Formula & Method & Lattice constant a [Å] & Lattice constant c [Å] & Density [g/cm³] & Mean distance to the nearest neighbour [Å] & expt. \\
\hline
stannite copper cobalt tin selenide & r2SCAN & 5.666 & 11.28 & 5.692 & 2.428 & a = 5.667 Å (tetragonal), density 5.66 g/cm³ (tetragonal, calculated from X-ray cell) \\